Relaxed structures from a DFT study of these cases:
- W on Zn's site with added H near the interface of amorphous Al2O3 on amorphous InGaZn4O7
- W on Zn's site near the interface of amorphous Al2O3 on amorphous InGaZn4O7

They can include metastable forms and reference structures, such as a clean host or a free molecule. Learned potentials proposed many of the starting structures, and made any amorphous part.

A periodic cell (Al52Ga11HIn11O155WZn43, charge +4, net moment 1 μB), relaxed in r2SCAN:
274
Lattice="11 0 0 0 11 0 0 0 25.5228" pbc="T T T"
O 2.196 0.3 0.048
Al 3.63 1.339 0.034
Zn 3.589 4.347 0.052
Zn 0.557 1.302 0.185
O 5.534 3.885 0.151
Zn 2.402 6.851 0.187
O 8.573 7.748 0.23
Al 10.685 4.578 0.334
Zn 10.554 7.893 0.407
Zn 5.11 8.664 0.393
Ga 6.662 0.5 0.506
In 7.54 5.831 0.607
O 7.015 9.728 0.626
O 3.217 8.789 0.768
Zn 8.631 2.333 1.369
O 3.007 5.589 1.44
O 6.043 7.209 1.459
O 3.968 1.893 1.693
O 10.423 1.573 1.844
O 7.764 4.024 2.02
O 6.894 1.382 2.115
O 10.835 4.486 2.14
O 0.822 7.635 2.107
In 5.723 3.205 2.226
In 7.742 8.466 2.18
Zn 4.461 6.547 2.351
Zn 1.337 5.753 2.501
Zn 2.324 8.886 2.546
O 8.749 6.666 2.717
Zn 10.623 10.926 2.805
Ga 3.048 0.974 3.001
O 1.654 10.704 3.007
Zn 0.357 2.801 3.148
O 9.498 9.386 3.126
O 4.909 4.9 3.284
Zn 10.446 7.668 3.482
In 8.966 4.794 3.578
O 3.791 7.937 3.6
O 4.393 0.006 3.832
Zn 6.342 0.65 3.831
O 2.171 2.426 3.837
O 6.953 9.587 3.762
O 5.477 2.527 4.364
O 1.924 5.487 4.413
Zn 5.172 9.085 4.368
In 3.456 3.895 4.581
O 10.222 3.423 4.713
Zn 5.825 5.762 4.745
O 0.989 8.465 4.822
Ga 8.642 10.034 4.755
O 10.292 0.193 4.862
Zn 2.619 7.29 5.018
Zn 1.126 10.433 4.978
O 9.96 6.458 5.183
O 7.619 4.968 5.26
O 7.654 0.506 5.393
O 6.47 7.35 5.582
Zn 4.249 0.591 5.671
In 0.384 4.876 5.745
Zn 9.429 1.63 5.927
Ga 8.2 6.761 5.936
O 4.658 4.738 6.035
In 6.44 3.254 6.13
O 2.407 0.224 6.205
O 8.905 8.805 6.236
O 5.006 9.725 6.25
In 10.904 8.055 6.534
O 1.799 3.623 6.68
O 3.252 7.64 6.824
Zn 1.498 1.704 6.932
Zn 6.529 10.881 6.872
O 5.317 1.518 7.02
Zn 5.24 7.948 7.021
O 8.214 2.562 7.17
Zn 2.929 9.601 7.351
O 0.529 6.215 7.486
O 10.716 1.481 7.603
O 8.596 6.755 7.833
O 0.953 9.263 7.81
Zn 4.596 5.101 7.919
O 6.156 4.004 8.182
Zn 2.257 6.861 8.262
Ga 1.922 3.851 8.527
In 8.342 8.725 8.518
Zn 0.146 10.841 8.544
Zn 4.194 1.22 8.578
Zn 9.696 2.881 8.558
O 5.631 6.785 8.55
O 6.928 10.141 8.588
Zn 6.94 2.304 8.729
Zn 7.22 5.525 8.709
O 2.539 2.159 8.923
Zn 10.191 5.726 8.886
O 3.898 10.308 8.923
O 3.079 5.14 9.128
O 0.311 4.042 9.397
O 8.708 4.563 9.498
O 9.583 10.052 9.617
O 5.651 1.43 9.943
O 8.552 2.035 10.029
O 2.578 7.653 9.981
O 1.177 0.049 10.233
Zn 4.983 7.351 10.206
Zn 5.688 10.312 10.165
O 10.505 6.958 10.508
O 7.757 7.465 10.533
Ga 8.492 0.286 10.562
In 2.828 9.706 10.63
In 2.138 1.762 11.002
Ga 8.326 3.622 11.122
Zn 3.441 5.04 11.198
Ga 1.243 7.243 11.15
O 4.732 8.896 11.29
Zn 10.842 10.096 11.288
Ga 5.373 2.449 11.423
O 6.531 3.91 11.375
Zn 0.325 4.425 11.356
O 7.161 10.452 11.444
O 3.681 3.178 11.579
W 8.948 6.968 11.714
O 3.481 0.35 11.813
O 4.884 6.182 11.842
O 9.496 5.045 11.934
O 1.15 8.866 11.979
O 0.597 2.673 12.08
O 1.691 5.7 12.071
O 9.633 0.335 12.151
O 9.357 8.565 12.694
O 8.429 2.651 12.845
Zn 6.335 5.319 12.758
Zn 4.449 7.793 12.891
Zn 8.212 10.224 13.04
Ga 10.145 1.969 13.096
O 5.612 1.638 13.178
H 6.523 8.67 13.247
Al 4.085 0.518 13.433
O 8.023 6.409 13.505
Zn 0.118 8.591 13.669
O 2.853 7.522 13.873
Zn 9.601 5.237 13.965
Al 1.915 6.001 14.044
Ga 7.085 2.491 14.125
Zn 4.273 3.227 14.093
O 0.116 6.668 14.137
O 6.204 8.24 14.056
Zn 1.536 2.646 14.182
O 2.691 4.386 14.211
O 0.202 1.151 14.285
O 3.148 1.623 14.318
O 6.193 4.148 14.309
O 4.207 9.956 14.339
O 10.474 3.651 14.394
O 7.224 10.53 14.632
O 1.238 9.63 14.831
Al 7.582 7.403 15.035
Al 2.834 8.9 14.987
Al 5.72 9.833 15.331
Al 0.353 0.003 15.539
O 7.772 1.877 15.726
O 9.117 7.819 15.812
O 1.665 5.938 15.901
O 9.696 10.411 15.909
Al 8.117 0.181 16.004
O 4.278 5.702 15.982
Al 0.073 6.745 16.012
O 4.609 3.246 16.123
Al 10.745 3.752 16.126
Al 2.894 4.451 16.135
Al 5.853 4.792 16.06
O 6.769 6.384 16.149
O 1.468 3.218 16.239
O 10.018 5.397 16.484
O 5.33 0.154 16.565
O 3.187 8.379 16.604
O 6.436 8.871 16.634
O 0.861 0.546 17.04
O 7.368 4.156 16.956
Al 9.752 8.987 16.987
Al 4.829 1.799 17.116
O 0.338 8.189 17.053
O 9.809 2.861 17.242
Al 1.61 1.978 17.543
Al 7.937 2.53 17.542
Al 3.552 6.469 17.458
Al 8.549 5.316 17.56
O 7.734 0.031 17.729
Al 6.424 7.448 17.794
O 3.282 1.521 17.926
O 3.03 4.721 17.905
Al 1.917 8.628 17.869
Al 6.097 10.262 18.023
O 6.157 2.337 18.2
O 5.068 6.483 18.422
O 7.805 6.6 18.514
O 2.44 7.171 18.634
O 9.473 9.444 18.666
O 2.224 10.048 18.82
O 1.077 2.935 18.913
O 5.934 8.794 19.027
O 8.763 1.91 19.113
Al 10.191 3.059 19.128
O 9.184 4.575 19.094
O 5.105 0.136 19.34
Al 8.956 0.153 19.28
Al 3.341 0.343 19.262
Al 2.503 4.178 19.483
Al 5.748 3.094 19.732
O 3.94 3.105 20.087
O 6.478 4.687 20.054
O 1.133 5.28 20.07
Al 5.205 5.914 20.103
O 0.729 8.408 20.096
Al 9.998 8.509 20.065
Al 8.19 5.619 20.162
O 10.673 0.256 20.257
Al 2.02 6.944 20.34
Al 1.186 10.142 20.417
O 9.307 7.009 20.459
O 3.571 5.578 20.632
Al 5.026 8.643 20.565
O 7.747 10.78 20.557
O 2.446 0.428 20.787
Al 6.112 0.35 20.917
O 10.534 3.023 20.956
O 3.293 8.34 20.962
O 5.9 2.077 21.158
O 5.859 7.166 21.181
Al 0.579 4.352 21.433
Al 10.746 1.42 21.684
O 9.533 9.186 21.654
O 5.289 9.969 21.668
Al 4.238 2.635 21.847
O 8.387 5.541 22.026
O 2.197 3.754 22.062
O 1.823 6.631 22.14
Al 9.021 7.294 22.195
Al 8.4 10.466 22.238
O 0.962 10.05 22.345
O 9.231 1.111 22.518
Al 3.291 5.343 22.514
Al 2.356 0.312 22.579
Al 2.956 8.089 22.735
O 3.964 1.144 22.775
O 4.714 4.093 22.802
O 6.826 0.326 22.973
O 1.066 1.599 22.955
O 10.804 4.8 22.981
O 7.636 7.932 23.027
Al 5.967 7.239 23.086
O 4.201 6.856 23.16
Al 8.969 4.566 23.334
O 10.421 7.489 23.294
O 7.559 3.379 23.39
Al 10.617 9.313 23.374
Al 5.067 10.559 23.396
Al 7.896 1.659 23.535
O 3.257 9.85 23.502
Al 0.797 6.354 23.648
Al 1.641 3.251 23.782
O 8.96 9.943 23.911
Al 6.045 4.214 23.973
O 2.305 5.106 24.111
O 5.772 8.879 24.116
O 6.513 5.885 24.203
O 1.912 7.881 24.205
Al 7.714 8.878 24.583
O 3.023 2.721 24.753
Al 2.123 9.562 25.021
O 5.061 0.402 25.098
O 0.4 3.146 25.126
O 9.077 4.743 25.119
O 0.298 9.561 25.091
O 8.024 1.471 25.264
O 0.375 6.138 25.44

A periodic cell (Al52Ga11HIn11O155WZn43, charge +4, net moment 1 μB), relaxed in r2SCAN:
274
Lattice="11 0 0 0 11 0 0 0 25.5228" pbc="T T T"
Al 3.63 1.33 0.036
Zn 3.597 4.338 0.05
O 2.198 0.291 0.062
O 5.54 3.879 0.148
Zn 2.434 6.823 0.144
Zn 0.555 1.292 0.169
O 8.574 7.742 0.235
Al 10.684 4.575 0.323
Zn 10.56 7.891 0.397
Zn 5.112 8.663 0.383
Ga 6.666 0.495 0.501
In 7.534 5.826 0.592
O 7.017 9.723 0.626
O 3.22 8.775 0.763
Zn 8.634 2.327 1.366
O 3.007 5.585 1.436
O 6.042 7.203 1.456
O 3.973 1.879 1.699
O 10.425 1.564 1.838
O 7.763 4.019 2.01
O 6.896 1.372 2.116
O 10.829 4.48 2.134
O 0.81 7.633 2.112
In 5.726 3.194 2.219
In 7.737 8.46 2.179
Zn 4.458 6.544 2.345
Zn 1.332 5.755 2.481
Zn 2.32 8.872 2.533
O 8.74 6.663 2.74
Zn 10.616 10.916 2.796
Ga 3.044 0.959 3
O 1.65 10.69 3.007
Zn 0.354 2.793 3.139
O 9.49 9.382 3.13
O 4.903 4.889 3.273
Zn 10.432 7.659 3.479
In 8.965 4.779 3.565
O 3.788 7.928 3.604
Zn 6.329 0.644 3.831
O 2.164 2.413 3.833
O 6.947 9.577 3.769
O 4.384 10.993 3.848
O 5.476 2.518 4.362
O 1.914 5.472 4.406
Zn 5.17 9.071 4.375
In 3.451 3.882 4.564
O 10.214 3.409 4.706
Zn 5.815 5.744 4.735
O 0.975 8.453 4.825
Ga 8.633 10.03 4.755
O 10.279 0.189 4.861
Zn 2.604 7.276 5.007
Zn 1.108 10.421 4.968
O 9.946 6.443 5.195
O 7.608 4.937 5.251
O 7.644 0.499 5.401
O 6.463 7.324 5.588
Zn 4.225 0.551 5.691
In 0.377 4.857 5.74
Zn 9.416 1.618 5.935
Ga 8.183 6.707 5.936
O 4.644 4.724 6.029
In 6.427 3.239 6.131
O 2.378 0.205 6.212
O 8.896 8.804 6.251
O 5.016 9.7 6.269
In 10.893 8.028 6.529
O 1.772 3.598 6.689
O 3.223 7.633 6.822
Zn 1.463 1.683 6.947
Zn 6.522 10.871 6.874
O 5.3 1.5 7.028
Zn 5.213 7.905 7.015
O 8.201 2.55 7.183
Zn 2.874 9.577 7.354
O 0.508 6.19 7.489
O 10.684 1.442 7.628
O 8.563 6.719 7.833
O 0.917 9.229 7.831
Zn 4.565 5.075 7.916
O 6.124 3.975 8.186
Zn 2.234 6.838 8.261
Ga 1.887 3.845 8.536
In 8.342 8.713 8.454
Zn 4.147 1.268 8.563
Zn 9.672 2.857 8.575
O 5.596 6.762 8.562
O 6.947 10.162 8.616
Zn 0.137 10.812 8.575
Zn 6.916 2.282 8.734
Zn 7.174 5.504 8.737
O 2.485 2.147 8.934
Zn 10.158 5.701 8.887
O 3.795 10.351 8.909
O 3.054 5.128 9.127
O 0.267 4.022 9.392
O 8.664 4.539 9.523
O 9.565 9.998 9.633
O 5.635 1.388 9.962
O 8.495 1.984 10.049
O 2.582 7.642 9.976
Zn 5.532 10.33 10.006
Zn 4.86 7.308 10.209
O 1.131 0.026 10.277
O 10.506 6.91 10.512
Ga 8.523 0.242 10.564
O 7.779 7.534 10.553
In 2.797 9.688 10.673
In 2.11 1.744 11.022
Ga 8.3 3.596 11.149
H 7.247 9.279 11.12
Ga 1.248 7.212 11.15
O 4.751 8.927 11.212
Zn 3.458 5.047 11.258
Ga 5.341 2.445 11.428
O 6.502 3.899 11.371
Zn 0.319 4.405 11.363
Zn 10.82 10.082 11.362
O 7.177 10.212 11.402
O 3.653 3.168 11.538
W 8.952 6.922 11.725
O 3.464 0.342 11.82
O 9.492 5.007 11.943
O 4.89 6.212 11.872
O 0.532 2.636 12.049
O 1.141 8.833 11.98
O 1.696 5.672 12.061
O 9.519 0.258 12.191
O 9.389 8.512 12.691
O 8.407 2.617 12.842
Zn 6.321 5.308 12.776
Zn 4.765 7.915 12.98
O 5.615 1.605 13.147
Ga 10.114 1.928 13.11
Zn 8.159 9.989 13.179
Al 4.087 0.505 13.442
O 8.033 6.354 13.494
Zn 0.152 8.544 13.693
O 2.963 7.519 13.809
Zn 9.619 5.21 13.992
Al 1.996 6.025 14.041
Ga 7.075 2.437 14.141
Zn 4.286 3.22 14.128
O 0.16 6.629 14.128
O 6.319 8.341 14.113
O 0.231 1.082 14.222
Zn 1.522 2.636 14.195
O 2.703 4.379 14.208
O 3.148 1.632 14.296
O 6.196 4.113 14.316
O 4.231 9.953 14.329
O 10.46 3.588 14.4
O 7.222 10.692 14.624
O 1.272 9.593 14.833
Al 7.553 7.406 15
Al 2.887 8.866 14.956
Al 5.809 9.757 15.26
Al 0.369 10.969 15.519
O 7.813 1.923 15.748
O 9.133 7.804 15.764
O 1.718 5.967 15.903
O 9.697 10.401 15.896
Al 8.139 0.223 16.021
O 4.309 5.689 15.979
Al 0.098 6.727 16.004
O 4.611 3.229 16.137
Al 10.733 3.72 16.133
Al 2.913 4.447 16.14
Al 5.876 4.782 16.075
O 1.469 3.225 16.236
O 6.832 6.363 16.178
O 5.349 0.134 16.546
O 10.023 5.377 16.455
O 3.205 8.354 16.59
O 6.533 8.91 16.673
O 0.869 0.556 17.005
O 7.366 4.145 16.989
O 0.334 8.177 17.047
Al 9.736 8.964 16.967
Al 4.84 1.768 17.114
O 9.823 2.828 17.265
Al 3.561 6.483 17.438
Al 1.615 1.977 17.538
Al 8.529 5.346 17.532
Al 7.937 2.524 17.578
O 7.753 0.091 17.744
Al 6.447 7.467 17.801
Al 1.923 8.623 17.844
O 3.283 1.514 17.92
O 3.043 4.728 17.903
Al 6.115 10.264 17.997
O 6.152 2.329 18.21
O 5.079 6.499 18.411
O 7.819 6.618 18.532
O 2.447 7.175 18.628
O 9.466 9.443 18.651
O 2.215 10.044 18.801
O 1.087 2.935 18.911
O 5.935 8.806 19.03
Al 10.197 3.072 19.132
O 9.198 4.592 19.067
Al 3.343 0.33 19.247
O 8.763 1.933 19.159
O 5.106 0.134 19.325
Al 8.959 0.167 19.28
Al 2.509 4.179 19.474
Al 5.745 3.099 19.732
O 6.482 4.691 20.05
O 3.938 3.109 20.089
O 1.142 5.28 20.065
Al 8.205 5.621 20.149
Al 5.212 5.923 20.09
O 0.727 8.406 20.097
Al 9.996 8.511 20.054
O 10.678 0.256 20.252
Al 2.022 6.947 20.332
Al 1.188 10.136 20.407
O 9.33 7.003 20.463
O 3.58 5.584 20.631
Al 5.025 8.65 20.561
O 7.749 10.782 20.557
O 2.454 0.415 20.778
Al 6.109 0.35 20.889
O 10.544 3.032 20.96
O 3.291 8.346 20.96
O 5.897 2.074 21.157
O 5.857 7.173 21.181
Al 0.588 4.361 21.433
O 9.53 9.186 21.649
Al 10.748 1.423 21.677
O 5.29 9.978 21.662
Al 4.239 2.633 21.843
O 8.388 5.54 22.019
O 2.199 3.758 22.069
O 1.824 6.629 22.136
Al 9.026 7.294 22.191
Al 8.399 10.468 22.235
O 0.965 10.047 22.341
O 9.236 1.111 22.518
Al 3.296 5.345 22.508
Al 2.359 0.306 22.57
Al 2.954 8.092 22.728
O 3.961 1.146 22.778
O 4.713 4.089 22.802
O 6.831 0.323 22.985
O 1.071 1.595 22.951
O 10.808 4.806 22.98
O 7.64 7.923 23.03
Al 5.967 7.24 23.079
O 4.199 6.86 23.162
Al 8.972 4.565 23.324
O 10.42 7.492 23.298
O 7.563 3.377 23.388
Al 10.617 9.315 23.367
Al 5.072 10.565 23.389
Al 7.901 1.657 23.533
O 3.259 9.85 23.502
Al 0.794 6.356 23.642
Al 1.645 3.245 23.78
O 8.961 9.94 23.909
Al 6.047 4.209 23.966
O 2.315 5.11 24.115
O 5.777 8.879 24.111
O 6.506 5.882 24.199
O 1.909 7.884 24.199
Al 7.717 8.874 24.58
O 3.018 2.715 24.763
Al 2.125 9.558 25.019
O 5.062 0.398 25.099
O 0.397 3.141 25.119
O 9.077 4.744 25.111
O 0.298 9.565 25.089
O 8.027 1.47 25.264
O 0.381 6.135 25.438

A periodic cell (Al52Ga11HIn11O155WZn43, charge +4, net moment 1 μB), relaxed in r2SCAN:
274
Lattice="11 0 0 0 11 0 0 0 25.5228" pbc="T T T"
Al 3.653 1.337 0.049
Zn 3.609 4.361 0.044
O 2.222 0.298 0.077
Zn 0.58 1.292 0.212
O 5.564 3.898 0.156
O 8.59 7.737 0.212
Zn 2.363 6.896 0.282
Al 10.723 4.56 0.351
Zn 10.565 7.891 0.39
Zn 5.128 8.645 0.388
Ga 6.676 0.495 0.509
In 7.564 5.81 0.615
O 7.032 9.723 0.618
O 3.24 8.799 0.782
Zn 8.642 2.333 1.38
O 6.058 7.191 1.449
O 3.023 5.575 1.453
O 3.985 1.901 1.704
O 10.432 1.567 1.849
O 7.777 4.014 2.049
O 6.901 1.374 2.122
O 0.861 7.622 2.099
In 5.735 3.199 2.243
O 10.864 4.478 2.152
In 7.758 8.45 2.164
Zn 4.489 6.523 2.36
Zn 1.359 5.733 2.541
Zn 2.356 8.884 2.576
O 8.773 6.652 2.688
Zn 10.644 10.919 2.808
Ga 3.059 0.968 3.007
O 1.665 10.695 3.019
O 9.521 9.373 3.082
Zn 0.349 2.798 3.165
O 4.936 4.888 3.318
Zn 10.47 7.658 3.482
In 8.949 4.813 3.63
O 3.803 7.904 3.609
O 6.954 9.555 3.745
Zn 6.348 0.604 3.826
O 2.172 2.422 3.836
O 4.402 10.99 3.816
O 5.462 2.486 4.405
O 1.935 5.48 4.447
Zn 5.187 9.036 4.401
In 3.454 3.887 4.576
O 10.205 3.403 4.722
Ga 8.659 9.991 4.722
Zn 5.789 5.79 4.818
O 1.007 8.441 4.843
O 10.3 0.167 4.865
Zn 1.141 10.417 4.993
Zn 2.657 7.284 5.064
O 9.954 6.406 5.176
O 7.594 5.006 5.301
O 7.662 0.443 5.407
Zn 4.287 0.622 5.659
O 6.417 7.373 5.663
In 0.363 4.872 5.757
Zn 9.417 1.604 5.924
Ga 8.182 6.841 5.984
In 6.443 3.258 6.14
O 4.638 4.7 6.056
O 8.908 8.71 6.099
O 2.422 0.269 6.195
O 4.923 9.749 6.221
In 10.865 8.05 6.54
O 1.759 3.631 6.714
Zn 1.472 1.711 6.933
O 3.322 7.626 6.862
Zn 6.555 10.757 6.857
O 5.407 1.452 7.086
O 8.201 2.539 7.172
Zn 5.372 8.08 7.21
Zn 2.95 9.597 7.29
O 0.486 6.212 7.526
O 10.693 1.489 7.614
O 0.959 9.261 7.782
Zn 4.59 5.127 7.92
O 8.581 6.752 7.91
O 6.124 3.972 8.199
Zn 2.225 6.862 8.211
O 6.656 9.559 8.388
Zn 0.099 10.813 8.493
Zn 4.162 1.236 8.556
Zn 9.644 2.867 8.573
Ga 1.887 3.874 8.55
Zn 6.874 2.252 8.705
O 5.619 6.73 8.668
Zn 7.195 5.473 8.767
O 2.541 2.193 8.943
O 3.841 10.334 8.908
Zn 10.146 5.722 8.952
In 8.296 8.536 8.991
O 3.063 5.153 9.143
O 0.292 4.032 9.459
O 8.69 4.5 9.536
O 9.535 10.091 9.613
O 2.586 7.681 9.934
O 5.624 1.343 9.979
O 8.46 1.999 10.045
Zn 5.63 10.227 10.008
O 1.14 0.082 10.176
Zn 4.674 7.313 10.185
O 10.473 6.953 10.571
In 2.795 9.752 10.628
Ga 8.498 0.301 10.687
O 7.926 7.308 10.877
In 2.058 1.786 10.989
Ga 8.236 3.569 11.14
Ga 1.23 7.256 11.069
Zn 3.438 5.01 11.185
O 4.691 8.915 11.249
O 7.191 10.176 11.212
H 7.113 7.67 11.265
Zn 10.832 10.196 11.282
Ga 5.306 2.402 11.43
O 6.437 3.884 11.354
Zn 0.246 4.38 11.417
O 3.626 3.157 11.615
O 3.318 0.354 11.903
O 4.817 6.215 11.889
O 1.126 8.899 11.895
O 9.418 4.95 12.032
O 1.668 5.695 11.98
O 9.588 0.326 12.18
O 0.543 2.641 12.164
W 9.351 6.894 12.264
Zn 6.189 5.27 12.751
O 9.361 8.647 12.808
O 8.273 2.591 12.917
Zn 4.7 7.937 12.963
Zn 7.649 9.801 13.011
O 5.444 1.636 13.204
Ga 10.011 1.904 13.158
Al 3.946 0.482 13.511
O 8.007 6.372 13.633
Zn 0.257 8.785 13.642
Al 1.851 6.049 13.82
O 10.943 6.793 13.8
O 2.893 7.524 13.762
O 6.368 8.421 14.03
Zn 1.427 2.598 14.124
O 2.606 4.394 14.136
Zn 8.656 4.501 14.069
Zn 4.083 3.152 14.161
O 0.132 1.094 14.306
Ga 6.853 2.294 14.332
O 6.643 4.235 14.315
O 10.277 3.609 14.394
O 4.219 9.917 14.368
O 3.016 1.552 14.465
O 7.179 10.78 14.603
O 1.348 9.662 14.899
Al 2.893 8.801 14.985
Al 7.498 7.456 15.089
Al 5.815 9.783 15.276
O 1.448 6.019 15.608
Al 0.376 10.998 15.593
O 7.919 1.892 15.806
O 5.217 2.896 15.771
Al 10.821 6.802 15.782
O 9.142 7.766 15.793
O 9.726 10.35 15.931
Al 8.18 0.177 16.014
Al 2.575 4.657 16.026
Al 5.967 4.712 16.021
O 4.258 5.431 15.966
Al 10.657 3.771 16.085
O 1.387 3.269 16.167
O 6.653 6.39 16.151
O 10.006 5.399 16.485
O 5.354 0.025 16.588
O 3.236 8.175 16.573
O 6.653 8.846 16.591
O 7.441 4.177 17.011
O 0.339 8.135 16.982
Al 9.757 8.938 17.01
O 0.841 0.621 17.073
Al 4.953 1.702 17.066
O 9.843 2.907 17.306
Al 1.657 2.038 17.485
Al 3.652 6.411 17.474
Al 7.99 2.527 17.577
Al 8.651 5.28 17.647
O 7.774 0.019 17.744
O 3.349 1.549 17.822
O 2.886 4.737 17.8
Al 6.472 7.389 17.775
Al 1.918 8.519 17.835
Al 6.161 10.217 18.022
O 6.193 2.334 18.197
O 5.141 6.367 18.413
O 7.868 6.592 18.511
O 2.522 7.123 18.647
O 9.487 9.409 18.678
O 2.264 9.997 18.712
O 1.14 2.93 18.9
O 5.891 8.731 18.961
O 8.801 1.894 19.14
Al 10.245 3.036 19.149
Al 3.366 0.315 19.158
O 9.247 4.564 19.18
O 5.134 0.11 19.306
Al 8.984 0.134 19.285
Al 2.499 4.175 19.435
Al 5.775 3.091 19.724
O 3.966 3.142 20.028
O 0.764 8.382 20.034
O 6.53 4.67 20.086
O 1.165 5.264 20.083
Al 5.25 5.889 20.13
Al 10.03 8.488 20.075
O 10.704 0.227 20.234
Al 8.223 5.602 20.213
Al 2.069 6.922 20.349
Al 1.227 10.116 20.353
O 9.328 7 20.486
Al 5.032 8.634 20.549
O 7.756 10.751 20.549
O 3.603 5.585 20.629
O 2.487 0.393 20.705
Al 6.121 0.345 20.903
O 10.606 2.982 20.958
O 3.306 8.338 20.963
O 5.892 2.068 21.138
O 5.894 7.171 21.167
Al 0.629 4.321 21.445
Al 10.781 1.376 21.68
O 9.576 9.181 21.657
O 5.31 9.957 21.651
Al 4.217 2.652 21.818
O 2.261 3.716 22.055
O 8.422 5.535 22.064
O 1.853 6.623 22.144
Al 9.056 7.284 22.221
Al 8.414 10.444 22.234
O 1.002 10.028 22.296
Al 2.392 0.288 22.52
O 9.254 1.09 22.504
Al 3.328 5.337 22.52
O 3.98 1.135 22.724
Al 2.982 8.082 22.743
O 4.752 4.092 22.783
O 1.109 1.568 22.934
O 6.847 0.318 22.964
O 10.845 4.772 22.983
O 7.659 7.946 23.013
O 4.235 6.85 23.144
Al 5.997 7.239 23.085
O 10.464 7.481 23.301
O 7.592 3.363 23.392
Al 9.009 4.542 23.355
Al 10.652 9.31 23.355
Al 5.088 10.559 23.385
Al 7.926 1.64 23.537
O 3.278 9.85 23.495
Al 0.845 6.338 23.662
Al 1.682 3.225 23.785
O 8.988 9.936 23.907
Al 6.074 4.208 23.969
O 2.328 5.084 24.098
O 5.79 8.875 24.11
O 6.548 5.881 24.194
O 1.957 7.865 24.224
Al 7.735 8.88 24.581
O 3.074 2.715 24.743
Al 2.155 9.567 25.024
O 5.081 0.409 25.085
O 0.44 3.13 25.128
O 9.11 4.714 25.138
O 0.331 9.559 25.068
O 8.044 1.462 25.268
O 0.396 6.126 25.442
